gaseous ZrCl3(OSiMe3), name: trichloro(trimethylsiloxo)zirconium; ωB97M-V//ωB97X-D3(BJ) (remark: not checked against measurements); vertical ionization potential: 10.71 eV; adiabatic ionization potential: 9.61 eV; vertical electron affinity (VEA): 0.33 eV; adiabatic electron affinity: 1.14 eV; anion vertical detachment energy: 2.07 eV
gaseous LiH, name: lithium hydride; r2SCAN-D4//ωB97X-D3(BJ) (remark: not checked against measurements); vertical ionization potential: 7.96 eV; adiabatic ionization potential (cation consists of loosely bound fragments): 7.59 eV; vertical electron affinity (VEA): 0.36 eV
gaseous CuFCl, name: chlorofluorocopper; B2GP-PLYP-D3(BJ)//ωB97X-D3(BJ); vertical ionization potential: 11.87 eV
gaseous SeCl4, name: selenium tetrachloride; PBE0-D3(BJ)//ωB97X-D3(BJ) (remark: not checked against measurements); vertical ionization potential: 10.30 eV; adiabatic ionization potential (cation consists of loosely bound fragments): 9.77 eV; vertical electron affinity (VEA): 2.07 eV; anion vertical detachment energy: 4.70 eV